Compound, Symmetry, Method, V/N [Å³/atom]
Cu2ScInO4, #166, PBEsol, 13
IrRhGe4, #123, PET-OMat-S (machine-learned potential), 18